Q: What does r2SCAN+rVV10 give for an N atom (in FN; bonded to F, and to O of the surface) of reacted NF3 (split into FNO (with O from the slab, with no bond to the surface) and 2 × F (on Si)) on SiO2 (amorphous, 4.1 surface OH per nm²) (adsorption density 0.69 nm⁻²) (remark: one small patch, and a learned potential made the glass; the surface is metastable, as it has a lower form; other products may be lower)?
A: The nitrogen–fluorine bond length is 1.64 Å, the d(N–O_surf) is 1.11 Å and the Δz above the uppermost heavy atom of the adsorbate-free surface is 1.1 Å.

Task: estimate the rev-vdW-DF2 result for volume diffusion of oxygen in rhodium (remark: the same calculation in r2SCAN missed its lab check).
Answer: migration barrier of the interstitial O 1.42 eV